* gas-phase proton-transfer reaction BCl3 + PH3 → BCl2PH2 + HCl: CCSD(T)//ωB97X-D3(BJ) (remark: the same calculation in ωB97M-V missed its lab check on activation energies) activation enthalpy ΔH‡ at 298 K for the singlet pathway from isolated reactants 138.7 kJ mol⁻¹
* the gas-phase silylation Cu(hfac)(cod) + SiH4 → Cu(SiH3)(cod) + Hhfac, Hhfac: hexafluoroacetylacetone (enol), cod: 1,5-cyclooctadiene, hfac: hexafluoroacetylacetonate: PBE0-D3(BJ)//ωB97X-D3(BJ) (remark: not checked against measurements; the saddle lies below the separated products) activation enthalpy ΔH‡ at 298 K for the singlet pathway from isolated reactants 103.7 kJ mol⁻¹
* the gas-phase protolysis SiHCl3 + PH3 → PH2SiCl3 + H2: PBE0-D3(BJ)//ωB97X-D3(BJ) (remark: the same calculation in ωB97M-V missed its lab check on activation energies) activation enthalpy ΔH‡ at 298 K for the singlet pathway from isolated reactants 204.4 kJ mol⁻¹
* the gas-phase protolysis Sn(OH)Cl3 + H2O → Sn(OH)2Cl2 + HCl: r2SCAN-D4//ωB97X-D3(BJ) (remark: the same calculation in ωB97M-V missed its lab check on activation energies; the saddle lies below the separated products) activation enthalpy ΔH‡ at 298 K for the singlet pathway from isolated reactants 30.9 kJ mol⁻¹
* the gas-phase protolysis GaH(C2H5)2 + H2 → GaH2(C2H5) + C2H6: r2SCAN-D4//ωB97X-D3(BJ) (remark: the same calculation in ωB97M-V missed its lab check on activation energies) activation enthalpy ΔH‡ at 298 K for the singlet pathway from isolated reactants 104.8 kJ mol⁻¹
* gas-phase oxygen transfer Rh(acac)(cod) + N2O → RhO(acac)(cod) + N2, acac: acetylacetonate, cod: 1,5-cyclooctadiene: PBE0-D3(BJ)//ωB97X-D3(BJ) (remark: the same calculation in ωB97M-V missed its lab check on activation energies; a far lower saddle may exist) activation enthalpy ΔH‡ at 298 K for the triplet pathway from isolated reactants 182.3 kJ mol⁻¹
* the gas-phase protolysis WH2Cp2 + CH3SH → WH(CH3S)Cp2 + H2: r2SCAN-D4//ωB97X-D3(BJ) (remark: the same calculation in ωB97M-V missed its lab check on activation energies) activation enthalpy ΔH‡ at 298 K for the singlet pathway from isolated reactants 190.0 kJ mol⁻¹
* the gas-phase protolysis NbI5 + (CH3)2NNH2 → Nb(CH3N(CH3)NH)I4 + HI: r2SCAN-D4//ωB97X-D3(BJ) (remark: the same calculation in ωB97M-V missed its lab check on activation energies; part of the path wasn't followed, so the barrier may be higher) activation enthalpy ΔH‡ at 298 K for the singlet pathway from isolated reactants -9.2 kJ mol⁻¹